First-principles data

| Crystal | Space group | Case | Method | Remark | Energy of substitution [eV] |
|---|---|---|---|---|---|
| Mg$_6$LaIn$_2$ | P4/mmm | gallium substitutional on indium, 1 out of 8 | PET-OMat-S (machine-learned potential) | - | -0.25 |
| ferroelectric LiNbO$_3$ | - | selenium substitutional on lithium, 1 out of 8 | vdW-DF-cx | doubtful: it includes the strain energy of another functional's geometry | 6.40 |
| TaGe | P2$_1$3 | tin substitutional on germanium, 1 out of 16 | rev-vdW-DF2 | doubtful: it includes the strain energy of another functional's geometry | 1.23 |
| Be5Zn5S8Te2 | Cm | Cu substituting for Zn (site 3 of 5), 1 in 10 | PET-OMat-S (machine-learned potential) | - | 0.82 |
| NbS | P3m1 | Y substituting for Nb, 1 in 18 | PET-OMat-S (machine-learned potential) | - | -1.46 |
| Hf$_5$Ru$_3$ | P4/mmm | palladium substitutional on ruthenium (site 1 of 2), 1 out of 12 | DFT (r2SCAN) | - | 0.15 |
| SrHgPb | Cmc2$_1$ | tantalum substitutional on strontium, 1 out of 8 | DFT (r2SCAN) | - | 5.19 |
| cubic SrNiO$_3$ | - | cobalt substitutional on nickel, 1 out of 8 | DFT (r2SCAN) | doubtful | -1.09 |
| cubic CaSiO$_3$ perovskite | Pm-3m | vanadium substitutional on silicon, 1 out of 8 | r2SCAN+rVV10 | doubtful: it includes the strain energy of another functional's geometry | 0.97 |
| CoNi$_5$Ge$_2$ | Pbam | silicon substitutional on germanium, 1 out of 8 | MACE-MPA-0 (machine-learned potential) | - | -0.65 |
| YRh$_6$Si$_4$ | P-6m2 | iron substitutional on rhodium (4-fold site), 1 out of 18 | hybrid DFT (HSE06) | - | 2.93 |
| GaS | R-3m | germanium substitutional on gallium, 1 out of 14 | HSE06+D3(BJ) | doubtful: it includes the strain energy of another functional's geometry | 2.39 |
| ordered Cd$_{0.25}$Zn$_{0.75}$O | P2$_1$ | arsenic substitutional on oxygen (site 1 of 4), 1 out of 16 | DFT (PBEsol) | - | 4.95 |
| Sr3Ag9In2 | C2/m | Ca substituting for Sr (18-fold site), 1 in 6 | DFT (PBEsol) | - | 0.25 |
| VSiTe | P4/nmm | iodine substitutional on tellurium, 1 out of 8 | HSE06+D3(BJ) | - | 0.27 |
| Zr2GaC | R3m | In substituting for Ga, 1 in 7 | DFT (r2SCAN) | - | 0.11 |
| MoN | P31c | zirconium substitutional on molybdenum (site 1 of 2), 1 out of 16 | MACE-MPA-0 (machine-learned potential) | - | -1.25 |
| Mg$_3$RhPd$_2$Ga$_3$ | P-62m | tin substitutional on magnesium, 1 out of 9 | DFT (r2SCAN) | - | 0.53 |
| Hf3Pd4Ge2Si2 | C2/m | Ta substituting for Hf (13-fold site), 1 in 9 | DFT (PBEsol) | - | 1.60 |
| cubic TiS$_2$ | - | iridium substitutional on titanium, 1 out of 16 | rMS-RPBEl | doubtful: it includes the strain energy of another functional's geometry | 3.67 |
| TaSe3 | P21/m | Au substituting for Ta (site 1 of 2), 1 in 12 | rMS-RPBEl | doubtful: it includes the strain energy of another functional's geometry | 4.45 |
| LiZn$_2$GaSe$_4$ | I-42m | aluminum substitutional on gallium, 1 out of 4 | hybrid DFT (HSE06) | - | -0.76 |
| MgNi$_2$ | Fd-3m | manganese substitutional on nickel, 1 out of 16 | AM05 | doubtful: it includes the strain energy of another functional's geometry | 0.52 |
| La$_2$Ru$_3$Fe | R-3m | calcium substitutional on lanthanum, 1 out of 8 | PET-OMat-S (machine-learned potential) | - | 0.70 |